formula, symmetry, theory, remark, formation enthalpy [eV per atom]
CuAu-ordered GaSb₀.₅As₀.₅, -, PET-OMat-S (machine-learned potential), -, -0.21
BiNbSe4, Cmmm, rSCAN, doubtful: it includes the strain energy of another functional's geometry, -0.43